First-principles data

When hexagonal YCuSn (P63mc) is calculated with SevenNet-l3i5 (machine-learned potential) (remark: without LO-TO splitting), the top zone-centre optical mode is 172 1/cm.
When tetragonal YRe2Ga2C (P4/mmm) is calculated with HSE06 hybrid DFT (remark: without LO-TO splitting), the top zone-centre optical mode is 580 1/cm.
When cubic K3NbS4 (I-43m) (in the unit cell of Tl3NbS4) is calculated with r2SCAN meta-GGA (remark: without LO-TO splitting), the top zone-centre optical mode is 415 1/cm.
When orthorhombic InGaCdO4 (Imma) is calculated with r2SCAN meta-GGA (remark: without LO-TO splitting), the top zone-centre optical mode is 650 1/cm.
When tetragonal MgZn2S2Se (I-4m2) is calculated with PET-MAD-S 1.6 (machine-learned potential) (remark: without LO-TO splitting), the top zone-centre optical mode is 365 1/cm.
When Mg3Pb4S7 (R-3m) (+1.5% uniaxial strain along [0001]) is calculated with PET-MAD-S 1.6 (machine-learned potential) (remark: without LO-TO splitting), the top zone-centre optical mode is 331 1/cm.
When tetragonal Hf2ZrGeO8 (I-4) is calculated with PBEsol0 (remark: without LO-TO splitting), the top zone-centre optical mode is 792 1/cm.
When tetragonal HfPt6Ga (P4/mmm) is calculated with PET-OMat-S (machine-learned potential) (remark: without LO-TO splitting), the top zone-centre optical mode is 169 1/cm.